Simulation summary

Task: estimate the MS-B86bl result for the (010) surface of WAs2 (space group Cmc21) (11.7 Å film) (remark: doubtful: it includes the strain energy of another functional's geometry).
Answer: specific surface energy 1.04 J m-2

Q: What does r2SCAN give for Nb12Se3S (space group No. 202)?
A: The D(E) averaged from about 0.4 eV below to about 0.4 eV above EF is 0.528 states/eV per atom and the energy of mixing ΔE_mix (reference states: Nb3S and Nb3Se, both in space group Pm-3n) is 3.112 meV/atom.

Task: estimate the PBEsol result for Rb2MgSnTe4 (space group No. 121).
Answer: mh* (harmonic average over directions) 0.688 m_0, G_VRH 10.37 GPa, VRH-averaged elastic modulus E 26.09 GPa, C11 31.22 GPa, C12 10.40 GPa and C13 8.45 GPa

Q: What does MACE-MPA-0 (machine-learned potential) give for HgSiO3 (space group No. 167)?
A: The K0 is 215 GPa.